Calculated properties

crystal	symmetry	theory	E_form [eV/atom]
Pd2InAs	Pmn21	PET-OMat-S (machine-learned potential)	-0.43
Hg2AsBr	P3m1	DFT-PBE	-0.18